DFT results

SiMe3Cl adsorbed on amorphous Al2O3 with 7.2 F per nm², adsorbed as the whole molecule, 0.90 per square nanometre by r²SCAN+rVV10 (remark: not checked against measurements; one small patch, and a learned potential made the glass; the surface is metastable, as it has a lower form) => adsorption energy (negative if bound) -1.01 eV
gaseous Rh(Me-amd)(CO)2, name: dicarbonyl(N,N'-dimethylacetamidinato)rhodium by ωB97X-D3(BJ) => Rh-N distance (center to ligand) 2.071 Å, Rh-C distance (center to ligand) 1.867 Å, C-Rh-C angle 93 degrees, smallest C-Rh-N angle 102 degrees, largest C-Rh-N angle 166 degrees, N-Rh-N angle 64 degrees